Simulation summary

MnNiP (space group Pnma, no. 62), (010) facet, 6.9 Å slab / GGA-PBE / surface energy 1.7 J/m2
rock salt strontium monoxide, (110) facet, 9.0 Å slab / DFT-LDA / mean distance to the nearest neighbour 2.428 Å / distance between the film's outermost nuclei 7.007 Å / shortest distance between two atoms 2.383 Å
HfTa$_{2}$NbC$_{4}$ (space group C2/m, no. 12), neutral niobium on the tantalum site, periodic cell with 32 atoms / GGA-PBEsol / density of states within about 0.4 eV of the Fermi level 0.303 states/eV per atom
zinc tin trioxide (ZnSnO$_{3}$) (space group C2/m, no. 12) / PBE+D3 (remark: doubtful) / hole mass (harmonic mean over directions) 1.565 m_e
ordered Ga$_{0.5}$Al$_{0.5}$P$_{0.375}$As$_{0.625}$ (space group Pm, no. 6), phosphorus-site germanium (next to 2 Al and 2 Ga), sublattice concentration 1/6 / MACE-MPA-0 (machine-learned potential) / substitution energy 1.5 eV
Co$_{2}$Cu (space group I4/mmm, no. 139) / r²SCAN / calculated band gap 0.0 eV
AuSn$_{2}$ (space group I4/mmm, no. 139), (001) facet, 6.5 Å slab / DFT-LDA / surface energy 0.4 J/m2
In$_{2}$AlAs$_{2}$Sb (space group Imm2, no. 44), (010) facet, 8.7 Å slab / GGA-PBEsol / electron affinity 4.0 eV
BiSbS$_{3}$ (space group Cm, no. 8), nanosheet, 2 monolayers / PET-OMAD-S+D3(BJ) (machine-learned potential) / cleavage energy 0.6 J/m2
Bi$_{4}$InSbTe$_{9}$ (space group Cm, no. 8), nanosheet, thickness 1 layer / PBE+D3(BJ) / calculated smallest direct gap 0.892 eV
ordered Mg$_{0.4}$Cd$_{0.6}$Te (space group R3m, no. 160), (11$\bar{2}$0) facet, 6.9 Å slab / GGA-PBEsol / ionization potential 5.4 eV
TiSnPtSe6 (space group Cm) / GGA-PBE (remark: doubtful: it includes the strain energy of another functional's geometry) / formation energy -0.6 eV/atom
TaNbW2Mo2 (space group Amm2), (010) surface, 6.8 Å film / GGA-PBE (remark: doubtful: it includes the strain energy of another functional's geometry) / surface energy 2.9 J/m2
ordered Ge$_{0.5}$Sn$_{0.5}$O$_{2}$ (space group P2$_{1}$/c, no. 14) / r²SCAN+D3(BJ)-ATM / calculated band gap 1.4 eV
rock salt hafnium(IV) carbide (space group Fm$\bar{3}$m, no. 225), hafnium-site titanium, sublattice concentration 1/16 / r²SCAN (remark: doubtful) / substitution energy 0.6 eV
AgGaSeTe (space group Cm, no. 8), (010) facet, 5.9 Å slab / optB88-vdW (remark: doubtful: the cells may differ in a second way, such as a distortion that only some of them made, so their differences needn't come from the stated change) / work function 4.8 eV